formula & symmetry & system & functional & remark & result \\
\hline
bare Mo(110) surface & - & surface Mo atom (bonded to 10 Mo, and to C of the adsorbate; 0.1 Å above the adsorbate-free surface's top heavy atom) beside intact adsorbed MeCHO, coverage = 0.89/nm2 & r²SCAN ΔSCF on r²SCAN+rVV10 geometries & - & Fermi-referenced Mo 3d5/2 XPS binding energy calibrated to a single measured peak 227.78 eV; ΔE$_{B}$(Mo 3d5/2) relative to the substrate line -0.12 eV; Mo 3d5/2 core-level shift excluding final-state screening, relative to the same line of the substrate -0.01 eV; final-state component of the Mo 3d5/2 CLS (referenced to the substrate line) -0.11 eV \\
cubic platinum & Fm-3m, cubic & Cl–vacancy complex, Cl neighboring 9 Pt, incl. vacancy formation, μ_Cl from HCl with H$_{2}$ as product & r2SCAN & not checked against measurements; run without spin, though r2SCAN would give the crystal moments & solution energy without ZPE correction 3.57 eV; dissolution energy including zero-point vibrational energy 3.55 eV \\
NiAl & Pm-3m & O trapped at a vacancy of Ni, O next to 4 Al and 1 Ni, including the vacancy's formation, O taken from O2 gas, removed Ni referred to the pure element & r²SCAN+rVV10 on rescaled r²SCAN geometries & not checked against measurements & solution energy without ZPE correction -1.05 eV; energy of dissolution (r2SCAN ZPVE included) -1.03 eV \\
amorphous Al$_{2}$O$_{3}$ bearing 7.2 OH groups per square nanometer & - & F atom (bonded to C, and to Al of the surface) of intact adsorbed CH2F2, coverage = 0.90/nm2 & PBEsol ΔSCF on r²SCAN+rVV10 geometries & not checked against measurements; one small patch, and a learned potential made the glass; the surface is metastable, as it has a lower form & F 1s XPS chemical shift referenced to the F atom bonded to C in the free CH$_{2}$F$_{2}$ molecule -0.26 eV \\
amorphous indium gallium zinc oxide with an atomic ratio of In:Ga:Zn = 4:1:1 & - & O atom (of a hydroxyl; neighbours In at 2.20 Å (which has 6 O), Zn at 2.23 Å (4 O), In at 2.33 Å (6 O); H at 0.974 Å; 0.97 Å from the defect) at interstitial H (charge +1; as a hydroxyl; nearest metals In at 2.6 Å, Zn at 2.6 Å, In at 2.7 Å, In at 2.8 Å and Ga at 3.2 Å), convolved with a 1 eV broadening function, energies calibrated on the observed peak of ZnO & LAK with a full core hole on r²SCAN geometries & such values missed their lab check; a learned potential made the glass & E$_{onset}$ (O K-edge, σ = 0.25 Mb) 533.51 eV; spectral centroid E$_{c}$ of the oxygen K-edge absorption in the range 528 to 548 eV 538.93 eV; position of the 1st of 3 absorption peaks at the O K edge 535.1 eV; position of the 2nd of 3 oxygen K-edge absorption peaks 540.2 eV; hν at O K-edge XAS peak 3 of 3 547.0 eV \\
amorphous ZrSiO$_{4}$ with one added Cu atom & - & total charge +1, sample mean over the set of cells & HSE06 on r²SCAN geometries & not checked against measurements; a learned potential made the glass & energy barrier to migrate 10 Å from the most stable site 1.29 eV \\
bare TiSi$_{2}$(001) in the C54 phase & - & tricarbonyl(trimethylenemethane)ruthenium adsorbed on a full inhibitor layer of (dimethylamino)trimethylsilane (bound by SiMe3(NMe2) → SiC3H9* + C2H6N*; 1.3 per nm²), supercell area of 1.57 nm² & transition-state theory on r²SCAN+rVV10 & not checked against measurements; the slab has a lower form; with estimated vibrations & log10 of the rate coefficient for molecular desorption in s⁻¹ at 150 °C 11.8 \\
aqueous half-reaction [MoOCl2(OH)(H2O)2] + e⁻ ⇌ [MoCl2(OH)3(H2O)]⁻ & - & - & PBE0-D3(BJ)/SMD//B3LYP-D4 with no outer waters and a literature proton hydration energy & the same calculation in ωB97M-V/SMD missed its lab check; the method's mean absolute error on like measurements is 0.38 V & E° vs SHE -0.22 V \\
dried non-crystalline SiO$_{2}$ with strained, surface-exposed Si and free OH at an areal density of 1.4 nm⁻² & - & surface Si atom (bonded to 5 O; 2.0 Å below the adsorbate-free surface's top heavy atom) beside reacted SiHCl3 (split into Cl3Si (on O) and H (on Si)), coverage = 0.69/nm2 & PBEsol ΔSCF on r²SCAN+rVV10 geometries & its lab check passed, but had no case like this; one small patch, and a learned potential made the glass; the surface is metastable, as it has a lower form; other products may be lower & binding energy E$_{b}$ of the silicon 2p3/2 level with respect to the vacuum level of the surface without adsorbates (calibrated to one measured line) 109.29 eV; ΔE$_{B}$(Si 2p3/2) relative to the substrate line 0.72 eV \\
RhCl(PF₃)₂ + HCOOH → Rh(HCOO)(PF₃)₂ + HCl protolysis transition state in the gas phase & - & on the singlet potential energy surface & ωB97X-D3(BJ) & - & breaking Rh–Cl bond length 2.45 Å; Mayer bond order for the Rh-Cl bond being cleaved 0.48; breaking H–O bond length 1.46 Å; Mayer bond order for the H-O bond being cleaved 0.18; bond-forming Rh···O distance 2.08 Å; Mayer bond order of the incipient Rh···O bond 0.40 \\
regular Ga–O bond near the interface between amorphous InGa$_{3}$Zn$_{2}$O$_{8}$ and amorphous HfO$_{2}$ on top of it & - & 2.2 Å into the amorphous InGa3Zn2O8 from interface 1, total charge 0, reaction: Ga-O + H2 → Ga-H + H-O & r2SCAN & one path at one site in one model; the bonds that change differ from those named; not checked against measurements & E$_{TS}$ − E$_{IS}$ 1.38 eV; E$_{TS}$ − E$_{FS}$ 1.40 eV; energy change of the reaction (products minus reactants) -0.03 eV \\
the reaction Ti(CH3C(CH2)CH3)CpCl2* → TiCpCl2* + CH3C(CH2)CH3* on Al-terminated Al3Ti(110) & - & - & harmonic transition-state theory on optB88-vdW//rev-vdW-DF2 & the same calculation in rev-vdW-DF2 missed its lab check on barriers; the barrier may be far too high, as the path may not begin at the reactant's lowest pose & decadic logarithm of the forward rate coefficient in s⁻¹ at 200 °C 9.8; decadic logarithm of the forward rate coefficient in s⁻¹ at 300 °C 10.6; decadic logarithm of the forward rate coefficient in s⁻¹ at 400 °C 11.2; base-10 logarithm of the per-site reverse rate constant in s⁻¹ at 300 °C and unit coverages 1.4 \\
single Cu adatom on Cu(100) with 25% of the surface-layer atoms replaced by Au & - & - & r²SCAN+rVV10 & not checked against measurements; the added element's arrangement is assumed & surface migration energy by the hopping mechanism, easiest direction 0.633 eV; exchange-mechanism migration barrier of the adatom at the surface 0.590 eV \\
cubic cobalt monosilicide & P2$_{1}$3, cubic & freestanding 1.1-nm-thick (100)-oriented thin film, thickness: 20 atomic layers, termination on both faces: Co/Si cut 1.32 Å above the next Co/Si layer, temperature: 300 K, current direction: less conductive in-plane <100> & r2SCAN & not checked against measurements; magnetic here, unlike the bulk, perhaps spuriously; functionals differ widely on its moments & width-normalized ballistic conductance 1.67 G₀/nm; ballistic conductance per unit cross-sectional area 0.118 ×10¹⁵ S/m²; ballistic conductance per unit area relative to bulk 1.80; σ/σ$_{bulk}$ (same constant τ) 1.29; majority-spin fraction of the ballistic conductance 75 % \\
clean TiN(100) & - & reaction EtSH → SEt* + H* (by S-H scission, on the surface's metal atoms; EtSH = ethanethiol), supercell area of 1.16 nm² & r²SCAN+rVV10 & this method missed its lab check on barriers; a structure isn't fully relaxed & activation barrier relative to the adsorbed state 0.60 eV; TS energy relative to separated reactants -0.25 eV \\
single Au atom on freestanding pristine monolayer 1T-SnS$_{2}$ & - & initial adsorption site, periodic layer of 48 atoms per supercell & r²SCAN+rVV10 & the spin state depends on the k-mesh & E$_{HOMO}$ − E$_{vac}$ (atom side) -5.46 eV; bottom empty electronic level, measured from the vacuum level on the side where the atom sits -5.25 eV \\